Calculated properties

We ran ωB97M-V//ωB97X-D3(BJ) on gaseous Sr(allyl)⁻ (anion of: (allyl)strontium) and found that its 2S+1 (ground state) is 1.
We ran harmonic transition-state theory on rev-vdW-DF2 on the reaction AlH3* + CoCl2* → AlH3Cl* + CoCl* on Al/Co-terminated CoAl(110) (remark: this method missed its lab check on barriers; the program warned about an electronic state; only an estimate, as no saddle converged) and found that its log10 of the forward reaction rate per site in s⁻¹ at unit coverages and 200 °C is 12.7, its log10 of the forward reaction rate per site in s⁻¹ at unit coverages and 300 °C is 12.6, its log10 of the forward reaction rate per site in s⁻¹ at unit coverages and 400 °C is 12.6 and its log10 of the site-normalized backward rate constant in s⁻¹ at unit coverages, 300 °C is 9.4.
When adsorbed CH2CHCH2 on the (111) surface of molybdenum (surface cell area 1.2 nm²) is calculated with r²SCAN+rVV10//rev-vdW-DF2 (remark: a forced packing, past saturation), the adsorbate formation energy averaged over the layer, 6.7 nm⁻², with chemical potentials set by CH4(g) and H2(g) is 2.82 eV.
When Be-doped layered hexagonal ZnO (33.3% of cation sites, layers held flat) (fully relaxed, single Zn32Be16O48 SQS) is calculated with r²SCAN+rVV10 (remark: not checked against measurements), the a-axis lattice constant is 3.148 Å and the c-axis length is 4.685 Å.
When the surface reaction Mo(NH2)(ads) → Mo(NH)(ads) + H(ads) on the Mo/N-terminated (001) plane of β-Mo2N is calculated with optB88-vdW//rev-vdW-DF2 (remark: this method puts whole depositions too far uphill; the program warned about an electronic state), the ΔE_rxn (species adsorbed separately) is 0.13 eV.
We ran r²SCAN on r²SCAN+rVV10 geometries on an isolated slab with 8 metal-atom layers built from bulk P42/nmc Hf0.5Zr0.5O2 in the (112) orientation (indices defined for lattice constants 3.6, 3.6, 5.2 Å, hafnium and zirconium occupying alternate planes, double-sided adsorption with 4 H2O per side in a 37 Å² cell) (remark: not checked against measurements; it may have no barrier to the lower form; only metastable) and found that its E_form from bulk monoclinic P21/c and free molecular H2O at 0 K is -63.8 meV per cation.
We ran ωB97X-D3(BJ) on gaseous FeF2⁻ (quartet, anion of: iron difluoride) and found that its Hirshfeld charge on Fe is -0.15 e, its Hirshfeld partial charge on each fluorine atom is -0.42 e, its net Hirshfeld spin population at the Fe site is 2.88 and its unpaired spin population on each fluorine from Hirshfeld analysis is 0.06.
We ran r²SCAN on r²SCAN+rVV10 geometries on intact adsorbed EtSH on clean c-TaN(100) with a distorted structure (at a coverage of 0.65/nm²) (remark: the thin slab distorts; the surface is metastable, as it has a lower form) and found that its work function after adsorption is 2.83 eV.